Computed values

EtI adsorbed on amorphous SiO2 with 4.1 F per nm², coverage 0.69 per nm², intact
functional: r2SCAN+rVV10
remark: one small patch, and a learned potential made the glass; the surface is metastable, as it has a lower form
shortest nonbonded distance from adsorbate I to surface F: 3.22 Å
largest change in C-H bond length on adsorption: 0.002 Å
largest change in I-C bond length on adsorption: 0.001 Å
largest change in C-C bond length on adsorption: -0.001 Å